{"compound": "AlN", "system": "complex of the N self-interstitial and an Y dopant on an Al site, charge +1, spin 1, about C1 symmetry, nucleus: Al with 4 N at 1.81 to 1.86 Å, 1.81 Å from the atom with the most spin", "method": "hybrid DFT (HSE06)", "remark": "the isotropic part lacks core polarization", "smallest-magnitude principal component of A(²⁷Al) [MHz]": 5.45, "principal ²⁷Al hyperfine coupling of second-largest magnitude [MHz]": 5.54, "largest-magnitude principal value of the ²⁷Al hyperfine tensor [MHz]": 17.5}